{"compound": "orthorhombic RuCo2Zr3", "space_group": "Cmmm", "method": "DFT-r2SCAN", "mean atoms-in-molecules (AIM) charge on Zr [e]": 1.41, "mean atoms-in-molecules (AIM) charge on Co [e]": -1.24, "mean atoms-in-molecules (AIM) charge on Ru [e]": -1.77}
{"compound": "tetragonal In2Au5Mg", "space_group": "I4/mmm", "method": "DFT-r2SCAN", "mean atoms-in-molecules (AIM) charge on Mg [e]": 1.65, "mean atoms-in-molecules (AIM) charge on Au [e]": -0.61, "mean atoms-in-molecules (AIM) charge on In [e]": 0.70}
{"compound": "rhombohedral Rh3NiRb2F12", "space_group": "R-3m", "method": "r2SCAN+U", "mean atoms-in-molecules (AIM) charge on Rb [e]": 0.94, "mean atoms-in-molecules (AIM) charge on Ni [e]": 1.51, "mean atoms-in-molecules (AIM) charge on Rh [e]": 1.55, "mean atoms-in-molecules (AIM) charge on F [e]": -0.67}
{"compound": "monoclinic IrY3Ca", "space_group": "P2_1/m", "method": "DFT-r2SCAN", "mean atoms-in-molecules (AIM) charge on Ca [e]": 1.05, "mean atoms-in-molecules (AIM) charge on Y [e]": 0.69, "mean atoms-in-molecules (AIM) charge on Ir [e]": -3.12}